First-principles data

crystal & symmetry & system & functional & result \\
\hline
Ti2FeZn2AsP6O24 & R3 & - & r2SCAN+U & ΔEf -2.38 eV atom⁻¹ \\
IrCaF6 & R-3 & - & r2SCAN meta-GGA & shear modulus G 12 GPa; E-modulus 29 GPa \\
Ir6BiY17O36 & P1 & - & r2SCANh & volume per atom 13.7 A^3/atom \\
ilmenite-type ZnSnO3 & R-3 & - & a fit to the RPA's screening (on r2SCAN's bands) & screening parameter 1.44 Å⁻¹ \\
TiCu4Te4(001) & I-42m & - & r2SCAN meta-GGA & γ_surf 0.47 J/m^2 \\
InPt2Sb & P-6m2 & - & r2SCAN meta-GGA & mass density 12.75 g/cm³; decomposition energy ΔEd (compound minus competing phases) 0 meV/atom; crystal binding energy relative to isolated atoms 4.63 eV atom⁻¹; density of states at the Fermi energy 0.37 per eV per atom \\
AlIn3O6 & R-3 & - & HSE06 hybrid DFT & volume per atom 11.8 A^3/atom \\
monoclinic WY2O6 & - & Ca replacing Y (Ca_{Y}) & r2SCAN, against HSE06's band edges & donor ionization energy ΔED from the conduction band edge 3.84 eV; depth of the defect's deepest level from the nearer band edge 1.16 eV; EA − EV for Ca 1.16 eV \\
IrVHf(010) & Imma & - & r2SCAN meta-GGA & γ_surf 3.03 J/m^2 \\
WMnLuKO6(001) & P21 & - & r2SCAN+U & ionization potential 2.86 eV \\
ZnHg3Se4(101) & I-42m & - & r2SCAN meta-GGA & γ_surf 0.28 J/m^2 \\
Ag2Ga2SeS3 & C2 & Zn on Ga's site & the study of a defect (r2SCAN, against HSE06's band edges) & defect formation energy at mid-gap under the most favorable growth conditions 0.29 eV \\
TiLa2CaO6(10-1) & P21/c & - & r2SCAN+rVV10 & γ_surf 1.29 J/m^2 \\
NiAgF3 & Cmcm & - & r2SCAN meta-GGA & maximum magnetic moment on an individual atom 1.70 μ_B; saturation magnetization 0.00 T; ferromagnetic stabilization energy relative to the lowest competing magnetic order -21 meV per magnetic atom \\
NbTi8La8Sb7O48 & P312 & - & HSE06 hybrid DFT & ΔEf -2.77 eV atom⁻¹ \\
Ru3WSi2 & P4/mmm & - & r2SCAN meta-GGA & total magnetic moment per atom 0.00 μB/atom \\